Simulation summary

LDA + Kubo-Greenwood on PBEsol geometries gives a random distribution of interstitial oxygen in Al₃Ni₂ [P3̄m1, no. 164] (12.0 per 100 lattice sites, begun near sites of Ni, with those atoms pushed between the sites instead, atoms at rest, averaged over directions) (remark: not checked against measurements; not fully relaxed) a residual electrical resistivity of 148 μΩ-cm and a concentration-normalised residual resistivity of the defects of 12 μΩ cm per % of sites.

PBEsol + Kubo-Greenwood gives randomly placed Ge atoms on Cu sites in Cu [Fm-3m] (12.0 per 100 lattice sites, atoms at rest, averaged over directions) a residual electrical resistivity of 27.0 μΩ-cm and a concentration-normalised residual resistivity of the defects of 2.2 μΩ cm per % of sites.

r2SCAN + Kubo-Greenwood on PBEsol geometries predicts that randomly placed Rh atoms on Co sites in CoSi2 [Fm-3m] (12.1 per 100 lattice sites, or 36% of the Co sites, atoms at rest, averaged over directions) has a residual electrical resistivity of 38.6 μΩ-cm and a concentration-normalised residual resistivity of the defects of 3.2 μΩ cm per % of sites.

PBEsol + Kubo-Greenwood gives randomly placed Zr atoms on Ti sites in TiSi2 [Fddd] (6.2 per 100 lattice sites, or 19% of the Ti sites, atoms at rest, averaged over directions) (remark: the extrapolation to zero broadening is over 20% unsure; unreliable and perhaps mostly an artifact, as the method gives even the perfect crystal a sizable resistivity) a residual electrical resistivity of 3.5 μΩ-cm and a concentration-normalised residual resistivity of the defects of 0.57 μΩ cm per % of sites.

r2SCAN + Kubo-Greenwood on PBEsol geometries predicts that Al randomly substituted for Pt in Al₂Pt [Fm3̄m, no. 225] (17% of Pt sites, equivalent to 5.8 per 100 total lattice sites, no thermal vibrations, isotropic average) (remark: spin-orbit coupling, which is left out, would probably raise it) has a residual electrical resistivity of 16.5 μΩ-cm and a concentration-normalised residual resistivity of the defects of 2.8 μΩ cm per % of sites.

PBEsol + Kubo-Greenwood predicts that Ti₆₀Si₁₅N₂₅ as a non-crystalline solid (melt-and-quench structure, atoms held fixed) (remark: the same calculation in r2SCAN missed its lab check on glasses; quenched so fast that a real film may be bonded otherwise; a learned potential made the glass) has a residual electrical resistivity of 213 μΩ-cm.

PBEsol + Kubo-Greenwood gives Ti₃₆Al₂₄O₄₀ as a non-crystalline solid (melt-and-quench structure, atoms held fixed) (remark: the same calculation in r2SCAN missed its lab check on glasses; the true value may be far higher, owing to localization; its elements have begun to separate, so it may depend on the cell's size; not fully relaxed; a learned potential made the glass) a residual electrical resistivity of 382 μΩ-cm.

PBEsol + Kubo-Greenwood gives Ir₅₄Ta₃₆N₁₀ as a non-crystalline solid (melt-and-quench structure, atoms held fixed) (remark: the same calculation in r2SCAN missed its lab check on glasses; a learned potential made the glass) a residual electrical resistivity of 190 μΩ-cm.

r2SCAN + Kubo-Greenwood on PBEsol geometries gives Ta randomly substituted for Al in Al [Fm3̄m, no. 225] (defect-to-lattice-site ratio 12.0:100, frozen ions, orientationally averaged) a residual electrical resistivity of 75.0 μΩ-cm and a concentration-normalised residual resistivity of the defects of 6.2 μΩ cm per % of sites.

LDA + Kubo-Greenwood on PBEsol geometries predicts that randomly placed S atoms on Ru sites in Ru [P63/mmc] (12.0 per 100 lattice sites, atoms at rest, averaged over directions) (remark: many defects may have changed form on relaxing) has a residual electrical resistivity of 73.0 μΩ-cm and a concentration-normalised residual resistivity of the defects of 6.1 μΩ cm per % of sites.

PBEsol + Kubo-Greenwood predicts that Ar randomly substituted for Ta in Ta [Im3̄m, no. 229] (defect-to-lattice-site ratio 6.0:100, frozen ions, orientationally averaged) (remark: many defects may have changed form on relaxing) has a residual electrical resistivity of 44.3 μΩ-cm and a concentration-normalised residual resistivity of the defects of 7.4 μΩ cm per % of sites.

r2SCAN + Kubo-Greenwood on PBEsol geometries gives Mo randomly substituted for Ni in NiSi [Pnma, no. 62] (24% of Ni sites, equivalent to 12.0 per 100 total lattice sites, no thermal vibrations, isotropic average) (remark: a cell changed shape, which a film might not allow) a residual electrical resistivity of 214 μΩ-cm and a concentration-normalised residual resistivity of the defects of 18 μΩ cm per % of sites.

PBEsol + Kubo-Greenwood gives F randomly substituted for Ir in AlIr [Pm3̄m, no. 221] (24% of Ir sites, equivalent to 11.8 per 100 total lattice sites, no thermal vibrations, isotropic average) (remark: spin-orbit coupling, which is left out, would probably raise it; the lattice partly rebuilt itself on relaxing; not fully relaxed) a residual electrical resistivity of 178 μΩ-cm and a concentration-normalised residual resistivity of the defects of 15 μΩ cm per % of sites.

PBEsol + Kubo-Greenwood predicts that randomly placed Sn atoms on Al sites in CuAl2 [I4/mcm] (24.8 per 100 lattice sites, or 37% of the Al sites, atoms at rest, averaged over directions) has a residual electrical resistivity of 10.9 μΩ-cm and a concentration-normalised residual resistivity of the defects of 0.44 μΩ cm per % of sites.

PBEsol + Kubo-Greenwood gives Ti₃₀Si₄₅N₂₅ as a non-crystalline solid (melt-and-quench structure, atoms held fixed) (remark: the same calculation in r2SCAN missed its lab check on glasses; glasses richer in Si come out far too low; quenched so fast that a real film may be bonded otherwise; a learned potential made the glass) a residual electrical resistivity of 209 μΩ-cm.

LDA + Kubo-Greenwood on PBEsol geometries gives Ru randomly substituted for Ni in AlNi [Pm3̄m, no. 221] (6% of Ni sites, equivalent to 2.8 per 100 total lattice sites, no thermal vibrations, isotropic average) a residual electrical resistivity of 14.8 μΩ-cm and a concentration-normalised residual resistivity of the defects of 5.2 μΩ cm per % of sites.

LDA + Kubo-Greenwood on PBEsol geometries gives N randomly substituted for Cu in AlCu [C2/m, no. 12] (12% of Cu sites, equivalent to 6.0 per 100 total lattice sites, no thermal vibrations, isotropic average) (remark: the lattice partly rebuilt itself on relaxing) a residual electrical resistivity of 95.6 μΩ-cm and a concentration-normalised residual resistivity of the defects of 16 μΩ cm per % of sites.

PBEsol + Kubo-Greenwood predicts that Ti₄₅Al₃₀O₂₅ as a non-crystalline solid (melt-and-quench structure, atoms held fixed) (remark: the same calculation in r2SCAN missed its lab check on glasses; a learned potential made the glass) has a residual electrical resistivity of 232 μΩ-cm.

PBEsol + Kubo-Greenwood predicts that Ir₃₅Ta₆₅ as a non-crystalline solid (melt-and-quench structure, atoms held fixed) (remark: the same calculation in r2SCAN missed its lab check on glasses; not fully relaxed; a learned potential made the glass) has a residual electrical resistivity of 150 μΩ-cm.